r²SCAN predicts that Hf2Fe2Ir4CoNi3Ga4 [Fmm2] has a D(E) averaged from about 0.4 eV below to about 0.4 eV above EF of 0.469 states/eV per atom, a spin polarisation of the electronic states near the Fermi level of -5.05 % and a maximum site-projected spin moment of 2.950 Bohr magnetons.

SG4 predicts that Ba8Cu3Au3Zn2 [Fmm2] (Fmm2 order with 25% unlike pairs) has a D(E) averaged from about 0.4 eV below to about 0.4 eV above EF of 0.749 states/eV per atom.

GGA-PBEsol predicts that Mn3Fe3PdNi [Cmcm] (at 4.5 GPa) has a D(E) averaged from about 0.4 eV below to about 0.4 eV above EF of 1.152 states/eV per atom, a spin polarisation of the electronic states near the Fermi level of 14.99 % and a maximum site-projected spin moment of 2.859 Bohr magnetons.

vdW-DF2 predicts that Sc2CrIr9 [P4/mmm] has a D(E) averaged from about 0.4 eV below to about 0.4 eV above EF of 0.860 states/eV per atom, a spin polarisation of the electronic states near the Fermi level of 3.40 % and a maximum site-projected spin moment of 0.517 Bohr magnetons.

SCAN predicts that Au2SnTe3 [Cmc21] has a D(E) averaged from about 0.4 eV below to about 0.4 eV above EF of 0.338 states/eV per atom.

MS2 predicts that CrPt2Ga [P4/mmm] has a D(E) averaged from about 0.4 eV below to about 0.4 eV above EF of 0.352 states/eV per atom and a maximum site-projected spin moment of 3.407 Bohr magnetons.

rVV10 predicts that NiTa2H12 [P-1] has a D(E) averaged from about 0.4 eV below to about 0.4 eV above EF of 0.187 states/eV per atom, a GH of 44.69 GPa, a Hill-averaged Young's modulus of 114.7 GPa, a polycrystalline Poisson's ratio ν (Hill average) of 0.283, a speed of sound (longitudinal, polycrystalline) of 4.485 km s⁻¹ and a transverse acoustic velocity vT in polycrystalline form of 2.468 km s⁻¹.

GGA-PBEsol predicts that U4ReOsAl6 [P-3m1] has a D(E) averaged from about 0.4 eV below to about 0.4 eV above EF of 1.622 states/eV per atom, a spin polarisation of the electronic states near the Fermi level of 40.97 % and a maximum site-projected spin moment of 1.814 Bohr magnetons.